Experiment gives Mg2Ge (Fm-3m) a smallest direct gap of 1.6 eV (fluorite, Γ15 to Γ1 transition, from optical spectra). According to evGW0 from r2SCAN, antifluorite dimagnesium germanide in Fm-3m has an evGW0 direct band gap of 1.98 eV.

At the DFT-r2SCAN level, B2CrO6Sc in R-3 (remark: without scattering by spins) shows a lattice thermal conductivity κa at room temperature from r2SCAN BTE calculations of 26.20 W/(m·K), a BTE-calculated b-direction phonon thermal conductivity κph at room temperature in r2SCAN of 26.20 W/(m·K), a κL along c at room temperature (r2SCAN-BTE) of 20.80 W/(m·K), an isotopically pure average lattice thermal conductivity at room temperature (r2SCAN, BTE) of 24.66 W/(m·K) and a maximum directional lattice thermal conductivity at room temperature from the Boltzmann transport equation with r2SCAN of 26.20 W/(m·K).